Calculated properties

When Ag₅GeO₄ [P2₁/c] is calculated with r²SCAN, the EFG tensor eigenvalue Vzz for Ge is 2.05 ×10²¹ V/m², the EFG asymmetry (Ge) is 0.22, the magnitude of CQ(Ge) is 9.71 MHz and the highest nuclear quadrupole resonance frequency of germanium is 1.61 MHz.
We ran HSE06 on Lu₂Te₃ [Fddd] and found that its calculated direct gap Eg^dir is 1.10 eV, its calculated SOC-corrected band gap is 0.74 eV and its calculated lowest direct energy gap with spin–orbit effects is 0.74 eV.
We ran r²SCAN on Ti₂Pt₉Zn [P4/mmm] and found that its λ at the reflectance dip is 720 nm and its minimum reflectance of the dip is 59 %.
When MgPdPt₂O₆ [Cmmm] is calculated with r²SCAN, the shear modulus μ is 72.6 GPa, the modulus of elasticity is 195 GPa, the Poisson's ratio (μ) is 0.34, the crystal density is 9.20 g/cc, the K is 208 GPa and the A^U is 1.9.
When TiMnCu₄In₂ [P4/mmm] is calculated with r²SCAN, the ratio of absorption cross-section to particle volume for a small sphere suspended in water at wavelengths of 400 to 700 nm is 14 μm²/μm³ and the ratio of absorption cross-section to particle volume for a small sphere suspended in water at wavelengths of 700 to 1350 nm is 6.0 μm²/μm³.
We ran r2SCAN shifted to the HSE06 gap on AgNpO₂(SeO₃) [P1̄] and found that its photon energy at which the direct absorption coefficient reaches 1 μm⁻¹ is 3.93 eV, its calculated onset–gap separation (E_onset − E_gap) is 0.10 eV, its photon energy at which the direct absorption coefficient reaches 10 μm⁻¹ is 5.50 eV, its α at 589 nm (direct transitions only) is 0.00 per μm and its theoretical maximum power conversion efficiency of a 0.5 μm thick solar cell from direct absorption is 0.1 %.
When C₇H₁₄O₂Cl₂ [P1] is calculated with r2SCAN+rVV10, the energy separation between the two highest valence bands is 0.09 eV.
We ran r²SCAN on K₃Mg₂ZnF₉ [P3̄m1] and found that its electron DOS effective mass is 0.56 m_0, its effective density of states in the conduction band at 300 K is 1.1e+19 cm^-3, its energy separation to the next conduction band is 2.92 eV, its effective mass (holes) is 10 m_0, its valence-band density-of-states effective mass is 21 m_0 and its effective density of states at the valence band edge at 300 K is 2.4e+21 cm^-3.
When K₂C₂O₄·H₂O [C2/c] is calculated with HSE06, the calculated bandgap energy is 5.3 eV.
We ran r2SCAN+U on AlCrW₂O₈ [P2/c] and found that its occupation n_2p per O atom is 5.0 and its normalized first moment of the occupied O 2p projected density of states about the VBM is -4.58 eV.
When CaPd₂Sb [Pnma] is calculated with r²SCAN, the optical dielectric constant (real part, 633 nm) is 6.0 and the ε2 at 633 nm is 19.
We ran r2SCAN shifted to the HSE06 gap on SrAlIO₆ [P3̄1c] and found that its photon energy at which the direct absorption coefficient reaches 1 μm⁻¹ is 5.41 eV, its calculated onset–gap separation (E_onset − E_gap) is 0.43 eV, its photon energy at which the direct absorption coefficient reaches 10 μm⁻¹ is 5.75 eV, its α at 589 nm (direct transitions only) is 0.00 per μm and its theoretical maximum power conversion efficiency of a 0.5 μm thick solar cell from direct absorption is 0.0 %.
When Ag5ZnGa8 [I-4] is calculated with r²SCAN, the worst-axis resistivity scaling figure of merit ρ0 × λ is 20.0 ×10⁻¹⁶ Ω m².
We ran r²SCAN on Eu₂(CN₂)F₂ [P3̄m1] and found that its ΔEf is -2.3 eV per atom.
When RbBaCoH₆ [F4̄3m] is calculated with r²SCAN, the ΔEf is -0.4 eV per atom.
When Cu₄Au₅Zn₄ [I4/m] is calculated with r²SCAN, the bulk modulus B0 is 135 GPa.
When Y4Se2S [R-3m] is calculated with HSE06, the magnitude of the largest Y magnetic moment within atomic spheres is 0.17 Bohr magnetons.
When Hg₃PaS₂Cl₆ [C2/m] is calculated with HSE06, the calculated direct gap Eg^dir is 1.06 eV.
When Cs₃NdMo₃O₁₂ [Pnma] is calculated with r²SCAN, the energy separation between the two highest valence bands is 0.00 eV.
When KH2PO3S [Cm] is calculated with r²SCAN, the electron effective mass along a direction 20° from [001] is 0.42 m_0 and the electron effective mass perpendicular to that direction is 0.50 m_0.
We ran r²SCAN on Y₃MgSc₃Se₈ [R3̄m] and found that its nearest-neighbour Sc–Se distance is 2.74 Å, its nearest-neighbour Mg–Se distance is 2.75 Å and its nearest-neighbour Y–Se distance is 2.85 Å.
When ScPdZnGa [F4̄3m] is calculated with r²SCAN, the unscreened free-carrier plasma energy ħω_p is 4.40 eV, the lowest bulk plasmon energy is 14.21 eV, the localized surface plasmon resonance quality factor −ε1/ε2 at 633 nm is 0.13, the total solar absorptance of an opaque surface is 49 %, the daylight transmittance of a 10 nm film is 34 % and the mean imaginary part of the interband dielectric function from 800 to 2500 nm is 18.
When V₆RuIr [Amm2] is calculated with r²SCAN, the intensity reflection coefficient at 450 nm is 58 %, the intensity reflection coefficient at 550 nm is 61 %, the intensity reflection coefficient at 633 nm is 63 % and the intensity reflection coefficient at 650 nm is 64 %.
We ran r2SCAN+rVV10 shifted to the HSE06 gap on C₂₁H₁₇NO [P2₁] and found that its static index of refraction (electronic only) is 1.87, its high-frequency dielectric constant ε∞ is 3.49, its RI at 589 nm is 1.94, its long-wavelength refractive-index anisotropy is 0.267, its birefringence Δn at 589 nm is 0.343 and its Abbe value is 15.